With HSE06 ΔSCF on r2SCAN+rVV10 geometries, we obtain for a surface Hf atom (bonded to 6 O; 0.9 Å below the adsorbate-free surface's top heavy atom) beside reacted Cl2 (split into Cl (on Hf) and Cl (on O)) on clean monoclinic HfO2(001) slab (adsorbed at a surface density of 0.95 × 10¹⁴ per cm²) (remark: its lab check passed, but had no case like this; the surface is metastable, as it has a lower form; other products may be lower; less sure for a transition metal in a compound) a core-level Hf 4f7/2 binding-energy shift (relative to the substrate's own line) of -0.10 eV.